First-principles data

| Crystal | Space group | System | Functional | Remark | Principal component of A(¹⁴N) with the smallest absolute value [MHz] | Principal component of A(¹⁴N) with the second-largest magnitude [MHz] | ¹⁴N HFC tensor principal value of greatest magnitude [MHz] | Core spin-polarisation contribution to the ¹⁴N Fermi contact term [MHz] |
|---|---|---|---|---|---|---|---|---|
| wurtzite AlN | P6₃mc, no. 186 | C_{N}–Ge_{Al} complex, charge +1, spin 1/2, about Cs symmetry, nucleus: N with 4 Al at 1.89 to 1.91 Å, 3.02 Å from the atom with the most spin, mean of 2 alike | HSE06 hybrid DFT | - | 1.95 | 1.99 | 10.6 | -2.76 |
| h-BN | P63/mmc | Al on B's site next to B on N's site, at the measured lattice, charge -1, spin 1/2, about Cs symmetry, nucleus: N with 3 B at 1.42 to 1.53 Å, 2.62 Å from the atom with the most spin, mean of 2 alike | HSE06 hybrid DFT | - | 5.15 | 5.23 | 9.27 | -1.08 |
| alpha-GaN | - | Fe_{Ga}–Nᵢ complex, charge +2, spin 2, about C1 symmetry, nucleus: N with 1 Fe at 1.93 Å and 3 Ga at 1.96 Å, 1.93 Å from the atom with the most spin | HSE06 hybrid DFT | may be spin-contaminated | 3.87 | 4.10 | 7.44 | -2.20 |